DFT results

Crystal & Space group & Theory & Formation energy [eV per atom] \\
\hline
TaCaO$_{3}$ & Imma & MACE-MPA-0 (machine-learned potential) & -3.0 \\
AlIn$_{2}$Zr$_{3}$ & P4/mmm & PET-OMat-S (machine-learned potential) & -0.4 \\
InSeF & C2/m & HSE06+D3(BJ) & -1.5 \\
SrNaSb & F$\bar{4}$3m & PET-OMAD-S (machine-learned potential) & -0.8 \\